DFT results

MS0 predicts that Mg3Y6Al2In (Immm) has a density of states within about 0.4 eV of the Fermi level of 0.544 states/eV per atom.

MACE-MPA-0 (machine-learned potential) predicts that NdInOSe2 (P4/nmm) has a formation energy of -1.8 eV per atom.

MACE-MPA-0 (machine-learned potential) gives LaRuP (P4/nmm) (remark: doubtful: it relaxed to a cell whose proportions differ from the given one's by over 8%) a bulk modulus of 58 GPa.

DFT (LDA) gives Mg2BeN2 (I4/mmm) a calculated smallest direct gap of 1.736 eV.